* monoclinic HfO2 (P21/c), interstitial H next to interstitial O, net spin 1 μB at charge -2 and 0 μB at charge -3, in a metastable form at charge -2: HISS (remark: one charge is never the lowest (negative U); the pair isn't bound at some charges; such values missed their lab check) Franck–Condon shift dFC in charge state -2, from the geometry of charge state -3 1.72 eV, Huang–Rhys S of the final charge state -2 after a vertical transition at the geometry of charge state -3 41, effective harmonic phonon energy of the q = -2 potential energy curve in the -2/-3 configuration coordinate diagram 38 meV, Franck–Condon shift dFC in charge state -3, from the geometry of charge state -2 2.18 eV, Huang–Rhys S of the final charge state -3 after a vertical transition at the geometry of charge state -2 49, effective harmonic phonon energy of the q = -3 potential energy curve in the -2/-3 configuration coordinate diagram 42 meV
* hexagonal gallium nitride, Zn at the Ga position next to a N-site vacancy, net spin 1 μB at charge +1 and 0 μB at charge 0: HSE06 (remark: one charge is never the lowest (negative U); such values missed their lab check) Franck–Condon shift dFC in charge state +1, from the geometry of charge state 0 0.84 eV, Huang–Rhys S of the final charge state +1 after a vertical transition at the geometry of charge state 0 35, effective harmonic phonon energy of the q = +1 potential energy curve in the +1/0 configuration coordinate diagram 21 meV, Franck–Condon shift dFC in charge state 0, from the geometry of charge state +1 0.96 eV, Huang–Rhys S of the final charge state 0 after a vertical transition at the geometry of charge state +1 35, effective harmonic phonon energy of the q = 0 potential energy curve in the +1/0 configuration coordinate diagram 24 meV
* IGZO (P2/m, No. 10), Mg at the Zn position next to an In-site vacancy, with its cations ordered, on the In site with 6 O neighbours at a mean 2.19 Å, net spin 1 μB at charge -2 and 0 μB at charge -3: DD-r2SCAN (remark: the same atoms are lower as another defect; the pair isn't bound at some charges; such values missed their lab check) Franck–Condon shift dFC in charge state -2, from the geometry of charge state -3 1.24 eV, Huang–Rhys S of the final charge state -2 after a vertical transition at the geometry of charge state -3 37, effective harmonic phonon energy of the q = -2 potential energy curve in the -2/-3 configuration coordinate diagram 29 meV, Franck–Condon shift dFC in charge state -3, from the geometry of charge state -2 1.34 eV, Huang–Rhys S of the final charge state -3 after a vertical transition at the geometry of charge state -2 35, effective harmonic phonon energy of the q = -3 potential energy curve in the -2/-3 configuration coordinate diagram 34 meV
* 4H-silicon carbide, B at the C position next to a C-site vacancy, on the quasi-cubic site of C and the quasi-cubic site of C, net spin 0 μB at charge +1 and 1 μB at charge 0: r²SCAN (remark: such values missed their lab check) Franck–Condon shift dFC in charge state +1, from the geometry of charge state 0 0.58 eV, Huang–Rhys S of the final charge state +1 after a vertical transition at the geometry of charge state 0 13, effective harmonic phonon energy of the q = +1 potential energy curve in the +1/0 configuration coordinate diagram 39 meV, Franck–Condon shift dFC in charge state 0, from the geometry of charge state +1 0.54 eV, Huang–Rhys S of the final charge state 0 after a vertical transition at the geometry of charge state +1 13, effective harmonic phonon energy of the q = 0 potential energy curve in the +1/0 configuration coordinate diagram 38 meV
* monoclinic ZrO2 (P21/c), Bi on Zr's site, net spin 0 μB at charge +1 and 1 μB at charge 0: HISS (remark: one charge is never the lowest (negative U); such values missed their lab check) Franck–Condon shift dFC in charge state +1, from the geometry of charge state 0 1.19 eV, Huang–Rhys S of the final charge state +1 after a vertical transition at the geometry of charge state 0 19, effective harmonic phonon energy of the q = +1 potential energy curve in the +1/0 configuration coordinate diagram 58 meV, Franck–Condon shift dFC in charge state 0, from the geometry of charge state +1 1.29 eV, Huang–Rhys S of the final charge state 0 after a vertical transition at the geometry of charge state +1 22, effective harmonic phonon energy of the q = 0 potential energy curve in the +1/0 configuration coordinate diagram 55 meV
* rhombohedral perovskite lanthanum aluminate, vanadium at the Al position, net spin 0 μB at charge +2 and 1 μB at charge +1: HSE06 (remark: such values missed their lab check) Franck–Condon shift dFC in charge state +2, from the geometry of charge state +1 0.92 eV, Huang–Rhys S of the final charge state +2 after a vertical transition at the geometry of charge state +1 18, effective harmonic phonon energy of the q = +2 potential energy curve in the +2/+1 configuration coordinate diagram 44 meV, Franck–Condon shift dFC in charge state +1, from the geometry of charge state +2 0.95 eV, Huang–Rhys S of the final charge state +1 after a vertical transition at the geometry of charge state +2 18, effective harmonic phonon energy of the q = +1 potential energy curve in the +2/+1 configuration coordinate diagram 45 meV
* 2H-aluminum nitride, Tc at the Al position, net spin 1 μB at charge +1 and 0 μB at charge 0: DD-r2SCAN (remark: such values missed their lab check) Franck–Condon shift dFC in charge state +1, from the geometry of charge state 0 0.71 eV, Huang–Rhys S of the final charge state +1 after a vertical transition at the geometry of charge state 0 12, effective harmonic phonon energy of the q = +1 potential energy curve in the +1/0 configuration coordinate diagram 51 meV, Franck–Condon shift dFC in charge state 0, from the geometry of charge state +1 0.70 eV, Huang–Rhys S of the final charge state 0 after a vertical transition at the geometry of charge state +1 12, effective harmonic phonon energy of the q = 0 potential energy curve in the +1/0 configuration coordinate diagram 50 meV
* wurtzite zinc oxide (P6_3mc, No. 186), P at the O position, net spin 1 μB at charge 0 and 0 μB at charge -1: HSE06 (remark: such values missed their lab check) Franck–Condon shift dFC in charge state 0, from the geometry of charge state -1 0.62 eV, Huang–Rhys S of the final charge state 0 after a vertical transition at the geometry of charge state -1 21, effective harmonic phonon energy of the q = 0 potential energy curve in the 0/-1 configuration coordinate diagram 23 meV, Franck–Condon shift dFC in charge state -1, from the geometry of charge state 0 0.64 eV, Huang–Rhys S of the final charge state -1 after a vertical transition at the geometry of charge state 0 21, effective harmonic phonon energy of the q = -1 potential energy curve in the 0/-1 configuration coordinate diagram 24 meV